Crystal	Symmetry	Functional	Formation energy [eV/atom]
Sc5NiAg4	P4/mmm	MS1	-0.40